Computed values

non-crystalline Ga-Zn oxide of metal composition Ga:Zn = 1:5, O atom (bonded to 4 Zn; 1.99 Å from the defect) at interstitial H (charge -1; as a hydroxyl; nearest metals Zn at 2.3 Å, Zn at 2.4 Å, Ga at 2.5 Å, Zn at 2.5 Å and Zn at 2.6 Å) by HSE06 on r2SCAN geometries (remark: such values missed their lab check; a learned potential made the glass; it may ionize in a larger cell; metals trap two of the electrons, and in HSE06 such forms are almost never as stable as charge +1; includes a lasting rearrangement of the glass) => NQCC C_Q for ¹⁷O -1.69 MHz